| Compound | Symmetry | System | Functional | Remark | Result |
|---|---|---|---|---|---|
| YCuMnGe2 | I-4m2 | -1.5% uniaxial strain along [110] | MACE-MPA-0 (machine-learned potential) | - | lowest optical phonon at the zone centre (negative if imaginary) 96.98 cm⁻¹ |
| cubic Ir4YCa | F-43m, #216 | - | OFR2 | - | density of states within about 0.2 eV of the Fermi level 0.882 states/eV per atom |
| Zn5Se2S2Te | Imm2 | - | DFT (PBEsol) | - | volume 22.0 Å³/atom |
| orthorhombic ZnCdMgTe3 | Imm2, #44 | - | DFT (r2SCAN) | - | lattice constant a 4.492 Å; lattice constant b 4.501 Å; lattice constant c 19.26 Å; density 4.987 g/cm³; mean distance to the nearest neighbour 2.738 Å; mean distance from Te to its 4 nearest neighbours 2.764 Å |
| trigonal Cu9Au2Al | P-3m1, #164 | - | DFT (PBEsol) | without LO-TO splitting | top optical phonon 298 cm-1 |
| Cd6Ga2N | Fm-3m | - | DFT (PBEsol) | - | lowest optical phonon at the zone centre (negative if imaginary) -27.24 cm⁻¹ |
| monoclinic CsClF2 | C2/m, #12 | - | r2SCAN0 | - | computed band gap 6.72 eV |
| LiTiPtGa | F-43m | - | PBE0 | - | computed band gap 2.39 eV |
| rhombohedral YLiK2I6 | R3, #146 | - | PET-MAD-S 1.6 (machine-learned potential) | - | shear modulus (Hill average) 3.63 GPa; Young's modulus (Hill average) 10.03 GPa; elastic constant C11 23.07 GPa; elastic constant C12 14.88 GPa; elastic constant C13 8.83 GPa; elastic constant C33 17.26 GPa |
| tetragonal NiMgO2 | I41/amd, #141 | +1% biaxial strain parallel to (001) | OFR2 | not the ground state | largest spin moment on one atom 1.618 μB |
| trigonal ZnCdMg4O6 | P-3m1, #164 | - | PET-OMat-S (machine-learned potential) | without LO-TO splitting | top optical phonon 618 cm-1 |
| monoclinic MoTa3As4 | C2, #5 | - | r2SCAN+SOC | - | volume 17.0 Å³/atom |
| monoclinic SnCdSiO5 | C2/c, #15 | - | r2SCAN+SOC | - | computed band gap 3.08 eV |
| monoclinic Li4RbCsCl6 | C2/m, #12 | - | DFT (PBEsol) | without LO-TO splitting | top optical phonon 357 cm-1 |
| orthorhombic CuYCaSe3 | Cmcm, #63 | - | DFT (r2SCAN) | - | mean electron mass 0.76 m_e |
| cubic Ir7Ru | Fm-3m, #225 | - | DFT (PBEsol) | - | bulk modulus 384 GPa |